First-principles data

When P-62m CaAgAs(10-10) on P43212 SiO2(100) is calculated with r2SCAN+rVV10 with HSE06 band edges, the conduction band lineup (film measured from the substrate) is -2.91 eV.

We ran DFT-r2SCAN on the a-SiO2/Zr3Ni interface (remark: a learned potential made the glass; the effective work function missed its lab check) and found that its unrelaxed interfacial separation energy per unit area is 2.399 J/m2.

When MgCoRh2N in P4/mmm, tetragonal is calculated with r2SCAN+SOC, the magnetocrystalline anisotropy energy per unit volume is 0.96 MJ/m³ and the MAE is 0.37 meV per magnetic atom.

We ran DFT-r2SCAN on TiMoPt2 in P4/mmm and found that its magnitude of the Mo quadrupole coupling constant is 1.37 MHz, its highest NQR transition frequency for Mo is 0.412 MHz, its EFG tensor eigenvalue V_zz for Pt is -6.78 ×10²¹ V/m² and its electric field gradient asymmetry η at the platinum nucleus is 0.61.

When RbCr3O8 in C2/m, monoclinic (calculated at 300 K) is calculated with r2SCAN+U, the κ_lat is 1.6 W m⁻¹ K⁻¹, the κ_lat without phonon-isotope scattering is 1.7 W m⁻¹ K⁻¹, the lattice thermal conductivity at a grain size of 100 nm is 1.5 W m⁻¹ K⁻¹, the phonon thermal diffusivity is 0.86 mm²/s and the heat-capacity-weighted anharmonic phonon linewidth as a percentage of frequency is 2.8.

When chalcopyrite Ga0.5Al0.5N is calculated with DFT-r2SCAN (remark: signs depend on the cell's orientation), the Pockels tensor component r63 is 0.27 pm/V and the Pockels tensor component r41 is 0.25 pm/V.

We ran r2SCAN+SOC on K4ZnAs2 in R-3m, rhombohedral (remark: The undoped crystal's own electrons and holes change the coefficient by 10 μV/K or more up to 10¹⁸ per cm³ at 900 K, and the second set's often at heavier doping and lower temperature too. Those values hang on the gap, and on giving electrons and holes the same relaxation time. r2SCAN usually makes a gap too narrow. HSE06 gives these bands a gap of 1.41 eV) and found that its Seebeck coefficient along a at zero doping and T = 600 K is -816 μV K⁻¹ and its undoped c-axis Seebeck coefficient at 600 K is -941 μV K⁻¹.

We ran HSE06+SOC on AuInS2 in P63/mmc and found that its undoped Seebeck coefficient at 900 K in the density-of-states scattering model is -963 μV K⁻¹.

We ran r2SCAN+rVV10 shifted to the HSE06 gap on Cs4AcO4 in C2/m, monoclinic and found that its α at 589 nm (direct transitions only) is 3.7 per μm.

When n-type carriers in Ge3Te2Se in P-3m1, trigonal is calculated with HSE06+SOC, the max. power factor/τ (T = 300 K) is 99 ×10¹⁰ W/(m K² s).

We ran DFT-r2SCAN on the 193Ir Mössbauer spectrum of CoRh5Ir2 in I4/mmm and found that its iridium quadrupole splitting Δ is -0.05 mm/s, its EFG tensor eigenvalue V_zz for Ir is -0.31 ×10²¹ V/m² and its electric field gradient asymmetry η at the iridium nucleus is 0.44.

We ran r2SCAN with HSE06 band edges on interstitial P in bixbyite In2O3 in Ia-3 (in the growth that favours it most) and found that its ΔE_f(q = +2) with the Fermi energy at the VBM is -1.26 eV and its ΔE_f(q = +1) with the Fermi energy at the VBM is 1.24 eV.